According to PBEsol+U, green phase BaEr2CuO5 (on the r2SCAN structure) (remark: on the structure from r²SCAN, of the electrons alone, at long wavelengths) has a refractive index of 2.27 and a birefringence of 0.173.
At the r2SCAN+D3 level, CaTe2O5 (P21/c) (remark: of the electrons alone, at long wavelengths) shows a refractive index of 1.91 and a birefringence of 0.163.
Experimentally, ZnGeP2 (I-42d) has a refractive index of 3.09 (chalcopyrite) and a size of the birefringence of 0.0397 (long-wavelength infrared). According to r2SCAN with independent particles and r2SCAN's gap, chalcopyrite ZnGeP2 (on the r2SCAN structure) (remark: at long wavelengths) has a refractive index of 3.29 and a birefringence of 0.0253.
When NaIO4 (I41/a) is measured, the refractive index is 1.705 (H0_4, tetragonal, at 589 nm, in the basal plane). According to r2SCAN, scheelite-type NaIO4 (I41/a) (remark: of the electrons alone, at long wavelengths) has a refractive index of 1.72 and a birefringence of 0.0467.
When YFeO3 (Pnma) is measured, the size of the birefringence is 0.034 (single crystal, n_a - n_b, light along c, wavelengths 1100-1800 nm; later compensator data somewhat smaller, polarization rotation spectrum). According to revPBE, orthorhombic YFeO3 (Pnma) (remark: of the electrons alone, at long wavelengths) has a refractive index of 3.20 and a birefringence of 0.166.
In experiments on LiBr (Fm-3m), the refractive index is 1.781 (cubic, at 750 nm). According to r2SCAN, rock salt LiBr (Fm-3m) (on the r2SCAN+D4 structure) (remark: of the electrons alone, at long wavelengths) has a refractive index of 1.80 and a birefringence of 0.000.
Measurements on NaBePO4 (P21/c) find a refractive index of 1.558 (beryllonite, at 589 nm, monoclinic mineral) and a size of the birefringence of 0.009 (beryllonite, single crystal, at 589 nm). According to r2SCAN, beryllonite (NaBePO4) (on the r2SCAN+D4 structure) (remark: of the electrons alone, at long wavelengths) has a refractive index of 1.56 and a birefringence of 0.0103.
When RbF (Fm-3m) is measured, the refractive index is 1.396 (at 589 nm, 298 K). At the r2SCAN with independent particles and HSE06's gap, at 589 nm level, rock salt RbF (Fm-3m) (on the r2SCAN structure) shows a refractive index of 1.44 and a birefringence of 0.000.
Experiment gives ZrO2 (baddeleyite, P21/c) a size of the birefringence of 0.07 (greatest minus least index). Experiment gives ZrO2 (tetragonal, P42/nmc) a refractive index of 2.05 (film, visible region, approximate). At the r2SCAN with independent particles and r2SCAN's gap, at long wavelengths level, t-ZrO2 (on the r2SCAN structure) shows a refractive index of 2.26 and a birefringence of 0.117.
According to r2SCAN+U with independent particles and HSE06's gap, at 589 nm, BaMnO3 (P63mc) (on the r2SCAN+U structure) has a refractive index of 2.24 and a birefringence of 0.276.
At the PBE level, BaNiF4 (Cmc21) (remark: of the electrons alone, at long wavelengths) shows a refractive index of 1.73 and a birefringence of 0.204.
In experiments on PbMoO4 (I41/a), the refractive index is 2.3 and the size of the birefringence is 0.122 (wulfenite, at 589 nm). At the PBE+U level, wulfenite (PbMoO4) (I41/a) (remark: of the electrons alone, at long wavelengths) shows a refractive index of 2.25 and a birefringence of 0.0909.
When CoCl2 (R-3m) is measured, the refractive index is 1.51 (at 630 nm). According to PBEsol+U, CdCl2-type CoCl2 (remark: of the electrons alone, at long wavelengths, on the crystal relaxed again in that, with a U of 3.32 eV on Co; relaxed again to a c axis 7% longer than its ground state's) has a refractive index of 1.90 and a birefringence of 0.329.
At the HSEsol level, LiZnPO4 (Cc) (remark: of the electrons alone, at long wavelengths) shows a refractive index of 1.58 and a birefringence of 0.00945.
In experiments on SrF2 (Fm-3m), the refractive index is 1.413 (single crystal, at 5000 nm). At the r2SCAN with independent particles and HSE06's gap, at long wavelengths level, cubic SrF2 (on the r2SCAN structure) shows a refractive index of 1.46 and a birefringence of 0.000.
As measured, LaNbO4 (C2/c) has a refractive index of 2.187 (fergusonite, single crystal, greatest principal value). At the r2SCAN+D3 level, fergusonite LaNbO4 (remark: of the electrons alone, at long wavelengths) shows a refractive index of 2.11 and a birefringence of 0.0989.